First-principles data

| compound | space group | system | functional | remark | result |
|---|---|---|---|---|---|
| GaP | - | F_i, charge -1, no free-carrier scattering, 1e20 defects/cm³ | r2SCAN + T-matrix and Boltzmann transport | this method missed its lab check on dopants that give free carriers; the defect's scattering is probably a little low | average inverse phonon lifetime due to defects at 0.5 THz 0.010 ns⁻¹; average inverse phonon lifetime due to defects at 1 THz 0.20 ns⁻¹; average inverse phonon lifetime due to defects at 1.5 THz 1.6 ns⁻¹; average inverse phonon lifetime due to defects at 2 THz 30 ns⁻¹; average inverse phonon lifetime due to defects at 3 THz 66 ns⁻¹ |
| β-Si3N4 | - | As_i, charge +2, 1 unpaired electron, no free-carrier scattering, 1e20 defects/cm³ | HSE06 (partly with r2SCAN force constants) + T-matrix and Boltzmann transport | the same calculation in r2SCAN missed its lab check on dopants that give free carriers; the defect's scattering is probably a little low; leaves out scattering by the defect's spin or reorientation; this method makes the pure crystal's conductivity far too high; rough, as an atom is too loosely held to be harmonic | average inverse phonon lifetime due to defects at 2 THz 3.6 ns⁻¹; average inverse phonon lifetime due to defects at 3 THz 7.1 ns⁻¹; average inverse phonon lifetime due to defects at 4 THz 6.9 ns⁻¹; average inverse phonon lifetime due to defects at 6 THz 43 ns⁻¹; average inverse phonon lifetime due to defects at 8 THz 70 ns⁻¹; average inverse phonon lifetime due to defects at 12 THz 79 ns⁻¹ |
| beta-Ga2O3 | No. 12 | In_Ga, octahedral Ga site, neutral, 1e20 defects/cm³ | r2SCAN + T-matrix and Boltzmann transport | this method missed its lab check; the longest shear waves are probably too slow | average inverse phonon lifetime due to defects at 1 THz 0.12 ns⁻¹ |
| zinc-blende GaAs | F-43m | P on Ga's site, charge +2, no free-carrier scattering, 1e20 defects/cm³ | PBEsol (partly with r2SCAN force constants) + T-matrix and Boltzmann transport | the same calculation in r2SCAN missed its lab check on dopants that give free carriers; the defect's scattering is probably a little low | average inverse phonon lifetime due to defects at 0.5 THz 0.0085 ns⁻¹; average inverse phonon lifetime due to defects at 1 THz 0.16 ns⁻¹; average inverse phonon lifetime due to defects at 1.5 THz 2.4 ns⁻¹; average inverse phonon lifetime due to defects at 2 THz 30 ns⁻¹; average inverse phonon lifetime due to defects at 3 THz 59 ns⁻¹; average inverse phonon lifetime due to defects at 4 THz 4.2 ns⁻¹ |
| AlN | - | As_i, charge -1, no free-carrier scattering, 1e20 defects/cm³ | HSE06 (partly with r2SCAN force constants) + T-matrix and Boltzmann transport | the same calculation in r2SCAN missed its lab check on dopants that give free carriers; the defect's scattering is probably a little low; rough, as a distortion around the defect is nearly unstable | average inverse phonon lifetime due to defects at 2 THz 470 ns⁻¹; average inverse phonon lifetime due to defects at 3 THz 190 ns⁻¹; average inverse phonon lifetime due to defects at 4 THz 230 ns⁻¹; average inverse phonon lifetime due to defects at 6 THz 190 ns⁻¹; average inverse phonon lifetime due to defects at 8 THz 190 ns⁻¹; average inverse phonon lifetime due to defects at 12 THz 210 ns⁻¹ |
| m-HfO2 | - | Al_Hf, charge +1, no free-carrier scattering, 1e20 defects/cm³ | HSE06 (partly with r2SCAN force constants) + T-matrix and Boltzmann transport | the same calculation in r2SCAN missed its lab check on dopants that give free carriers; the defect's scattering is probably a little low; the host's anharmonic force constants fit less well than usual; rough, as a distortion around the defect is nearly unstable | average inverse phonon lifetime due to defects at 1.5 THz 29 ns⁻¹; average inverse phonon lifetime due to defects at 2 THz 100 ns⁻¹; average inverse phonon lifetime due to defects at 3 THz 66 ns⁻¹; average inverse phonon lifetime due to defects at 4 THz 95 ns⁻¹; average inverse phonon lifetime due to defects at 6 THz 110 ns⁻¹; average inverse phonon lifetime due to defects at 8 THz 130 ns⁻¹ |
| α-Al2O3 | R-3c | Zr on Al's site, charge +1, no free-carrier scattering, 1e20 defects/cm³ | r2SCAN + T-matrix and Boltzmann transport | this method missed its lab check on dopants that give free carriers; the defect's scattering is probably a little low | average inverse phonon lifetime due to defects at 2 THz 1.2 ns⁻¹; average inverse phonon lifetime due to defects at 3 THz 12 ns⁻¹; average inverse phonon lifetime due to defects at 4 THz 220 ns⁻¹; average inverse phonon lifetime due to defects at 6 THz 130 ns⁻¹; average inverse phonon lifetime due to defects at 8 THz 110 ns⁻¹; average inverse phonon lifetime due to defects at 12 THz 140 ns⁻¹ |
| B3 AlP | - | Cu_Al, charge -2, no free-carrier scattering, 1e20 defects/cm³ | r2SCAN + T-matrix and Boltzmann transport | this method missed its lab check on dopants that give free carriers; the defect's scattering is probably a little low | average inverse phonon lifetime due to defects at 1 THz 0.11 ns⁻¹; average inverse phonon lifetime due to defects at 1.5 THz 0.85 ns⁻¹; average inverse phonon lifetime due to defects at 2 THz 5.5 ns⁻¹; average inverse phonon lifetime due to defects at 3 THz 200 ns⁻¹; average inverse phonon lifetime due to defects at 4 THz 84 ns⁻¹; average inverse phonon lifetime due to defects at 6 THz 94 ns⁻¹ |
| ZnInGaO4 | No. 160 | V_O, ordered model, (1 Zn + 3 In)-coordinated O site, charge +2, no free-carrier scattering, 1e20 defects/cm³ | PBEsol (partly with r2SCAN force constants) + T-matrix and Boltzmann transport | the same calculation in r2SCAN missed its lab check on dopants that give free carriers; the defect's scattering is probably a little low; the real, disordered material conducts heat much less well; a lower structure may have been missed; this charge state may not be the stable one | average inverse phonon lifetime due to defects at 0.5 THz 0.034 ns⁻¹; average inverse phonon lifetime due to defects at 1 THz 0.59 ns⁻¹; average inverse phonon lifetime due to defects at 1.5 THz 4.0 ns⁻¹; average inverse phonon lifetime due to defects at 2 THz 26 ns⁻¹; average inverse phonon lifetime due to defects at 3 THz 50 ns⁻¹; average inverse phonon lifetime due to defects at 4 THz 57 ns⁻¹ |
| InAs | - | Mg_In, charge -1, no free-carrier scattering, 1e20 defects/cm³ | PBEsol (partly with r2SCAN force constants) + T-matrix and Boltzmann transport | the same calculation in r2SCAN missed its lab check on dopants that give free carriers; the defect's scattering is probably a little low; the change in the bonds probably reaches beyond the atoms calculated; the host's gap nearly or wholly closes in this functional | average inverse phonon lifetime due to defects at 0.5 THz 0.094 ns⁻¹; average inverse phonon lifetime due to defects at 1 THz 2.9 ns⁻¹; average inverse phonon lifetime due to defects at 1.5 THz 30 ns⁻¹; average inverse phonon lifetime due to defects at 2 THz 41 ns⁻¹ |
| wurtzite ZnO | P63mc | interstitial Cu, charge +1, no free-carrier scattering, 1e20 defects/cm³ | r2SCAN + T-matrix and Boltzmann transport | this method missed its lab check on dopants that give free carriers; the defect's scattering is probably a little low | average inverse phonon lifetime due to defects at 1.5 THz 45 ns⁻¹; average inverse phonon lifetime due to defects at 2 THz 66 ns⁻¹; average inverse phonon lifetime due to defects at 3 THz 70 ns⁻¹; average inverse phonon lifetime due to defects at 4 THz 65 ns⁻¹ |
| zinc-blende GeSi | F-43m | Y on Si's site, ordered model, charge +1, Y relaxed off the site, no free-carrier scattering, 1e20 defects/cm³ | r2SCAN + T-matrix and Boltzmann transport | this method missed its lab check on dopants that give free carriers; rough, as its electronic state depends on the k-points; the real, disordered material conducts heat much less well; sensitive to a small gap between the defect's levels | average inverse phonon lifetime due to defects at 0.5 THz 0.081 ns⁻¹; average inverse phonon lifetime due to defects at 1 THz 1.9 ns⁻¹; average inverse phonon lifetime due to defects at 1.5 THz 220 ns⁻¹; average inverse phonon lifetime due to defects at 2 THz 96 ns⁻¹; average inverse phonon lifetime due to defects at 3 THz 130 ns⁻¹; average inverse phonon lifetime due to defects at 4 THz 110 ns⁻¹ |